Computed values

CH₃C(CH₃)NCHCH(a) → CH₃C(CH₃)N(a) + C₂H₂(a) at the Al-terminated Ni₂Al₃(101̄1) surface was studied in r2SCAN+rVV10//rev-vdW-DF2 (remark: the same calculation in rev-vdW-DF2 missed its lab check), where its activation barrier from the adsorbed reactant equals 0.84 eV.

Within optB88-vdW//rev-vdW-DF2, the surface reaction CH₃NC(CH)N* → CH₃NCCH* + N* over θ-CuAl₂(101) (Al/Cu termination) (remark: the same calculation in rev-vdW-DF2 missed its lab check; the surface itself rearranges) is found to have an activation barrier from the adsorbed reactant of 1.10 eV.

Within RPBE//rev-vdW-DF2, the dissociation of adsorbed CH₃CH(CH₃)OH into adsorbed CH₃CH(CH₂)OH and H on CH₂CHCH₂-precovered Ir(111) (2.9 CH₂CHCH₂ per nm²) (simulation cell of 1.03 nm² in the surface plane) (remark: the layer rearranges into a higher form than its reference, and a lower one may exist; the reactant is unbound in this method, so this means little) is found to have an activation barrier from the adsorbed reactant of 1.14 eV.

SiHI₃* → SiHI₂* + I* on the Si/Ti-terminated C54-TiSi₂(131) surface (lattice parameters a < b < c) was studied in RPBE//rev-vdW-DF2 (remark: it probably has a faster way to split; further bonds break past the saddle), where its activation barrier from the adsorbed reactant equals 0.07 eV and its energy of the transition state relative to the gas-phase reactant equals -1.20 eV.

Within RPBE//rev-vdW-DF2, cleavage of chlorine from surface-bound SiCl₃N(CH₃)₂, with SiCl₂N(CH₃)₂ and Cl both staying adsorbed, on Mo₅Si₃(110) terminated by silicon (remark: the saddle is mainly another motion than the bond's breaking; the reactant is unbound in this method, so this means little) is found to have an activation barrier from the adsorbed reactant of 0.87 eV.

the reaction Rh(MeCp)(chd)* → Rh(MeCp)* + chd* on Rh(211) precovered with 7.9 O per nm² (1.78 nm² cell, chd: 1,3-cyclohexadiene) was studied in rev-vdW-DF2 (remark: this method missed its lab check on clean surfaces' barriers; the layer rearranges into a higher form than its reference, and a lower one may exist; an adsorbate's ring lies on the surface, and has nearly left its metal; the barrier may be too high, as the path starts above the reactants' lowest state; the surface itself rearranges), where its activation barrier from the adsorbed reactant equals 0.98 eV.

the reaction (CH3)3CNH2* → (CH3)3CNH* + H* on Mo(110) precovered with 5.3 Br per nm² (1.12 nm² cell) was studied in rev-vdW-DF2 (remark: this method missed its lab check on clean surfaces' barriers; the layer rearranges into a higher form than its reference, and a lower one may exist), where its activation barrier from the adsorbed reactant equals 1.06 eV and its energy of the transition state less that on the clean surface, both relative to the gas equals 0.77 eV.

Within optB88-vdW//rev-vdW-DF2, the CO₂* → CO* + O* step on Al-terminated D0₂₃-ZrAl₃(110) (remark: the same calculation in rev-vdW-DF2 missed its lab check) is found to have an activation barrier from the adsorbed reactant of 0.14 eV and an energy of the transition state relative to the gas-phase reactant of -0.93 eV.